Computed values

Within PBEsol on HSE06 geometries, a defect pair of Li incorporated on the Mg sublattice and Li incorporated on the Mg sublattice in MgO (#225) (charge -1, spin 1/2, about C2v symmetry) (remark: HSE06, which gave the structure, may spread the hole too far) is found to have a total spin-up minus spin-down population of the Li atoms of 0.00 electrons, a total spin-up minus spin-down population of the Mg atoms of -0.01 electrons and a total spin-up minus spin-down population of the O atoms of 1.01 electrons.